{"compound": "Sr₃Pt₂O₇", "space_group": "C2/m, No. 12", "method": "PBEsol", "remark": "doubtful", "a [angstrom]": 5.449, "b lattice parameter [angstrom]": 5.733}
{"compound": "HfNbCN", "space_group": "P3m1, No. 156", "system": "at the lattice parameters of HfZrCN", "method": "r2SCAN", "average DOS within approximately ±0.2 eV of the Fermi level [states/eV per atom]": 0.160, "⟨vF⟩ [10⁵ m/s]": 4.467}
{"compound": "Ni2FeMo", "space_group": "P4/mmm", "method": "PET-OMat-S (machine-learned potential)", "single-crystal elastic constant C44 [GPa]": 132.6, "isotropic Poisson ratio (VRH)": 0.306, "longitudinal wave velocity of the polycrystalline aggregate [km/s]": 5.965, "transverse wave speed cT in a polycrystalline solid [km/s]": 3.151, "Debye temperature from elastic constants [K]": 455.1}
{"compound": "Sr₃HfTiO₇", "space_group": "I4mm, No. 107", "system": "-1.2% axial strain in the [100] direction", "method": "PBEsol", "volume per atom [A^3/atom]": 14}